At the ωB97M-V//ωB97X-D3(BJ) level, the gas-phase oxidative addition RuH2(PF3)3 + H2 → RuH4(PF3)3 (remark: this method missed its lab check on transition metals' reaction enthalpies; a species has a lower, rearranged form) shows a Gibbs energy of reaction at 100 °C and 1 bar of -16.2 kJ/mol, a Gibbs energy of reaction at 200 °C and 1 bar of -3.2 kJ/mol, a Gibbs energy of reaction at 300 °C and 1 bar of 9.9 kJ/mol and a Gibbs energy of reaction at 400 °C and 1 bar of 23.0 kJ/mol.

At the ωB97M-V//ωB97X-D3(BJ) level, the homogeneous gas-phase protolytic reaction between WCl6 and HCOOH producing W(HCOO)Cl5 and HCl (remark: this method missed its lab check on transition metals' reaction enthalpies) shows a Gibbs energy of reaction at 100 °C and 1 bar of 3.1 kJ/mol, a Gibbs energy of reaction at 200 °C and 1 bar of 2.7 kJ/mol, a Gibbs energy of reaction at 300 °C and 1 bar of 2.2 kJ/mol and a Gibbs energy of reaction at 400 °C and 1 bar of 1.7 kJ/mol.